Task: estimate the PBEsol result for a (110)-oriented FeCo surface (space group Pm-3m, cubic) (9.9 Å film).
Answer: work function 4.95 eV